DFT results

formula; symmetry; case; method; result
Th2NiB10(010) slab; #55; outermost layer B, subsurface Ni; r2SCAN; work function Φ 5.28 eV
C14H11KO4; #15; -; r2SCAN+rVV10; "exfoliation energy (E_exf) 12.8 meV Å⁻²; per-atom exfoliation energy 9 meV/atom; monolayer E_vac − E_VBM 5.46 eV; electron affinity of the monolayer 1.69 eV"